LAK on r²SCAN geometries gives a Ga atom (bonded to 4 O; 2.98 Å from the defect) at interstitial H (charge +1; as a hydroxyl; nearest metals Ga at 2.5 Å, Zn at 2.7 Å, In at 2.9 Å, Ga at 3.0 Å and In at 3.0 Å) in InGaZnO4 (amorphous, low density, 5.24 g/cm³) (remark: such values missed their lab check; a learned potential made the glass) a C_Q(⁷¹Ga) of -22.1 MHz.